At the r2SCAN level, orthorhombic NaCdVO4 [#63] shows an elastic tensor component C44 of 21.8 GPa, an elastic tensor component C55 of 23.7 GPa and an elastic tensor component C66 of 1.2 GPa. According to r²SCAN+rVV10, triclinic BaAu2GeSeS3 [#1] has an elastic tensor component C24 of -2.3 GPa, an elastic tensor component C25 of 0.3 GPa, an elastic tensor component C26 of 0.5 GPa, an elastic tensor component C34 of -3.0 GPa, an elastic tensor component C35 of -0.7 GPa and an elastic tensor component C36 of -1.1 GPa.